Calculated properties

Compound	Space group	Case	Method	Estimated depth of Eu²⁺'s 5d level below the conduction band [eV]
KBa4B3N6	R-3m	site: Ba2	r²SCAN+U ΔSCF estimate	0.32
Rb₂SiF₆ (rubidium silicofluoride)	P-3m1	-	r²SCAN+U, at the ground state's structure	1.42
perovskite potassium trifluoromagnesate	-	-	r²SCAN+U, at the ground state's structure	0.61
KBF₄ (potassium borofluoride)	P2₁/m	-	r²SCAN+U, at the ground state's structure	1.32
NaBa4B3N6	Im-3m	-	r²SCAN+U, at the ground state's structure	0.22
K₂SiH₃Br	R3m	-	r²SCAN+U ΔSCF estimate	0.95
K2SiF6	P-3m1	-	r²SCAN+U, at the ground state's structure	1.25
rock salt potassium bromide	-	-	r²SCAN+U ΔSCF estimate	0.85
Sr₃PO₄N	C2/m	-	r²SCAN+U, at the ground state's structure	0.99
BaCaSiS4	Pnma	-	r²SCAN+U, at the ground state's structure	0.77
Sr₅Br₈Cl₂	P4/n	-	r²SCAN+U, at the ground state's structure	1.25
Ca₅Si₂N₆	C2/c	-	r²SCAN+U, at the ground state's structure	0.59